{"compound": "monoclinic Ge2Te5", "space_group": "#12", "method": "DFT-HSE06", "lattice constant a [Å]": 14.10, "lattice constant b [Å]": 4.154, "lattice constant c [Å]": 9.732, "density [g/cm³]": 5.639, "mean distance to the nearest neighbour [Å]": 2.735, "β of the conventional cell [°]": 126.0}